According to vdW-DF2, cubic Cu3 Li1 in No. 221 (+2.4% [110]/[001] shear strain) has a lowest optical phonon frequency at Γ (imaginary shown as negative) of 129.4 cm^-1.
According to PET-MAD-S 1.6 (machine-learned potential), tetragonal As1 La1 Ru2 Si1 in No. 107 (P = 4 GPa) has a lowest optical phonon frequency at Γ (imaginary shown as negative) of 105.8 cm^-1.
At the MACE-MPA-0+D3(BJ) (machine-learned potential) level, Hf2TiS6 in P-3m1 (-1% biaxial strain in the (0001) plane) shows a lowest optical phonon frequency at Γ (imaginary shown as negative) of 20.23 cm^-1.
At the DFT (r2SCAN) level, monoclinic Cu1 In1 Se3 Sr1 in No. 11 shows a lowest optical phonon frequency at Γ (imaginary shown as negative) of 45.37 cm^-1, a mean phonon thermal conductivity κph at a temperature of 300 K of 1.308 W/mK and a Tr(κL)/3 at 300 K with zero isotopic mass variance of 1.311 W/mK.
At the DFT-PBEsol level, tetragonal In2 Te5 in No. 87 (under biaxial strain of -4.5% in the (001) plane, other dimensions fixed) shows a lowest optical phonon frequency at Γ (imaginary shown as negative) of 34.29 cm^-1.
According to DFT-PBEsol, tetragonal Ni2 Si2 Sr1 in No. 139 has a lowest optical phonon frequency at Γ (imaginary shown as negative) of 121.7 cm^-1.
According to DFT (r2SCAN), BePbZn2S4 in I-42m has a lowest optical phonon frequency at Γ (imaginary shown as negative) of 65.62 cm^-1.
According to SevenNet-l3i5 (machine-learned potential), tetragonal B2 Ru2 Tb1 in No. 139 has a lowest optical phonon frequency at Γ (imaginary shown as negative) of 82.02 cm^-1.